crystal, system, theory, remark, direct multiphonon capture cross-section at 300 K (electron capture at charge +5) [cm²], direct multiphonon capture cross-section at 150 K (electron capture at charge +5) [cm²], direct multiphonon capture cross-section at 450 K (electron capture at charge +5) [cm²], direct multiphonon capture coefficient at 300 K (electron capture at charge +5) [cm³/s], activation energy of the capture cross-section near 300 K (electron capture at charge +5) [eV]
monoclinic Ga2O3, "P at the O position (P_{O}), O site surrounded by 4 Ga atoms averaging 2.01 Å away, m_tot(q = +5) = 0 μB, m_tot(q = +4) = 1 μB", HSE06 + one-dimensional multiphonon theory, "it has rearranged away from the named sites; the same atoms are lower as another defect; one charge is never the lowest (negative U); an unsure charge correction; from an extrapolated curve; near or past the s-wave limit, so it only shows fast capture; such values missed their lab check badly, and real capture can be far faster", 6.4e-14, 9.6e-14, 5.4e-14, 1.4e-06, -0.01